First-principles data

r²SCAN predicts that Pt4NiCo5 in Cmmm has a formation energy per atom of -0.13 eV/atom.
HSE06 predicts that CrMn2Si in P4/mmm, #123 (remark: doubtful: a missing or small moment may come from starting with too little spin, or none) has an electronic density of states near the Fermi level (within about 0.4 eV) of 0.246 states/eV per atom.
r²SCAN gives P_Cu in chalcopyrite copper aluminum disulfide (1 out of 8) an a of 5.320 Å, a unit cell dimension c of 10.58 Å, an average bond length at the dopant site (4 nearest neighbors) of 2.478 Å and a volumetric strain based on volume per atom of 1.826 %.
r²SCAN predicts that BaZn in Pm-3m, #221 has an a of 4.076 Å, a volumetric mass density of 4.972 g/cm^3, a mean NN distance of 3.530 Å and a shortest interatomic distance of 3.530 Å. Experiment gives BaZn (Pm-3m) a = 4.09 Å (CsCl type).
HSE06 predicts that La2NTe in P4/nmm, #129 has a computed energy gap of 0.00 eV.
rVV10 gives Cr_Pt (next to 5 Se and 1 Te) in Pt2Se3Te in C2/m, #12 (1 out of 12) an electronic density of states near the Fermi level (within about 0.4 eV) of 0.295 states/eV per atom, a near-E_F spin polarization of 1.77 %, a total magnetic moment per cell of 2.856 μ_B and a highest spin moment of any atom of 2.822 μ_B.
LDA predicts that a (100)-oriented surface of CaMgIn in P4/nmm, #129 (slab thickness = 4.4 Å) has a computed energy gap of 0.00 eV.
HSE06 gives the (010) surface of PtNiCu3 in Imm2 (7.0 Å film) a work function of 4.71 eV.
r²SCAN gives neutral H_i in Y3PtPd2In3 in P31m, #157 (simulation box of 27 atoms) a maximum host-atom displacement of 0.028 Å.
r2SCAN+rVV10 predicts that a (100)-oriented surface of Ru2Co3 in C2/m, #12 (slab thickness = 3.6 Å) has a work function of 4.58 eV.
PBEsol predicts that triiron silicide (Fe3Si) in P63/mmc, #194 has an a of 4.905 Å and a unit cell dimension c of 4.058 Å.
r²SCAN predicts that a (11-20)-oriented surface of VMoN2 in P-6m2, #187 (slab thickness = 5.6 Å) has a surface formation energy of 2.80 J m-2.